Computed values

- K2CdCl4 (C2/m), (100) surface, 22.9 Å film: DFT (PBEsol) E_vac − E_CBM 2.42 eV
- CoPt2Cu intermetallic (R3m), (11-20) facet, 6.7 Å thick: HSE06 hybrid DFT magnetic moment per atom 0.66 Bohr magnetons per atom
- Cs2FeF6 (cesium iron fluoride) (P-3m1), (11-20) facet, 12.2 Å thick: HSE06 hybrid DFT magnetic moment per atom 0.44 Bohr magnetons per atom
- Ru2Co2NiAl5 intermetallic (Amm2), (010) facet, 4.1 Å thick: r2SCAN meta-GGA near-Fermi-level density of states (DOS, window half-width ≈ 0.2 eV) 0.675 states/eV per atom, spin polarisation near the Fermi level -3.80 %, highest spin magnetic moment among all atomic sites 1.834 μ_B
- Au3Ag2Bi3 intermetallic (P63/mcm): r2SCAN+SOC near-Fermi-level density of states (DOS, window half-width ≈ 0.4 eV) 0.372 states/eV per atom
- Ni2In3 intermetallic (P-3m1), Ti at the Ni position, substitution level 1/12: SevenNet-0 (machine-learned potential) substitution energy E_sub 0.28 eV
- ScAgZn4 intermetallic (P63mc): HSE06 hybrid DFT (remark: doubtful) mixing enthalpy with respect to P63/mmc ScZn2 and P63/mmc AgZn2 -0.577 meV/atom
- rhodium(III) oxide(II), (010) facet, 5.2 Å thick: DFT (PBEsol) calculated bandgap energy 0.00 eV [measured: bulk Rh2O3 (I, R-3c): band gap 1.4 eV]
- NbPd7 (I4/mmm): DFT (PBEsol) C33 285.2 GPa, C44 109.6 GPa, Hill-averaged Poisson ratio 0.322, polycrystalline longitudinal sound velocity 5.252 km s⁻¹, isotropic aggregate V_S 2.691 km s⁻¹, θ_D from elastic constants 365.7 K
- Pd2AuBi4 intermetallic (R-3m): MACE-MPA-0 (machine-learned potential) enthalpy of formation -0.24 eV/atom
- L12 TiPt3 (Pm-3m), Ba substituting for Ti, 1 in 8: SevenNet-0 (machine-learned potential) substitution energy E_sub 3.12 eV
- Ti6PtAu intermetallic (Pm-3), neutral Ti-site vacancy, 32-atom supercell, elemental reference states: PET-OMAD-S (machine-learned potential) E_f 2.31 eV